compound; method; TS Zr···Br distance (bond cleavage) [Å]; d(Br–Al) at the transition state for the incipient bond [Å]; imaginary frequency of the transition state (magnitude, rigid slab) [cm-1]; Bader charge on the adsorbate in the transition state (net) [e]; zero-point energy contribution to the forward activation barrier [eV]
surface reaction ZrBr4* + AlCl2* → AlBrCl2* + ZrBr3* on an Al-terminated (110) slab of D0_23 ZrAl3; rev-vdW-DF2; 3.11; 2.55; 22; -1.61; -0.01